{"compound": "ordered W0.25Mo0.75Te2", "space_group": "Imm2", "system": "(001) plane strained biaxially by -3.6%", "method": "rev-vdW-DF2", "longest center-to-vertex distance in the W coordination polyhedron [angstrom]": 2.737, "strain perpendicular to the (001) plane [%]": 1.368}
{"compound": "MoW2Si6", "space_group": "C2/m", "system": "(001) plane strained biaxially by +1%", "method": "DFT-PBEsol", "longest center-to-vertex distance in the W coordination polyhedron [angstrom]": 2.638, "strain perpendicular to the (001) plane [%]": -0.345}
{"compound": "WMoS3Se", "space_group": "Cm", "system": "+0.75% biaxial strain in the (100) plane", "method": "r2SCAN+D3(BJ)", "longest center-to-vertex distance in the W coordination polyhedron [angstrom]": 2.529, "strain perpendicular to the (100) plane [%]": -0.413}
{"compound": "W2Nb2As3P5", "space_group": "Cm", "system": "ε_[010] = +1%, uniaxial", "method": "DFT (r2SCAN)", "longest center-to-vertex distance in the W coordination polyhedron [angstrom]": 2.956, "average lateral strain [%]": -0.213}